Compound & Symmetry & System & Functional & Result \\
\hline
ordered Bi$_2$S$_{1.5}$Se$_{1.5}$ & Pmc2$_1$ & - & PET-OMAD-S (machine-learned potential) & ΔH$_f$ -0.4 eV per atom \\
V$_{15}$Mn & Cmmm & - & r2SCAN-L & near-Fermi-level density of states (DOS, window half-width ≈ 0.4 eV) 1.510 states/eV per atom \\
Mg4NiCu & P4/mcc & (101) surface, 4.0 Å film & r2SCAN+rVV10 & γ$_{surf}$ 1.2 J/m² \\
Na2PtS2 & Immm & (010) surface, 13.2 Å film & HSE06 & ionization potential (IP) 5.4 eV \\